crystal; symmetry; method; volume [Å³ per atom]
ScAu4; C2/m; CHGNet 0.3.0 (machine-learned potential); 18.3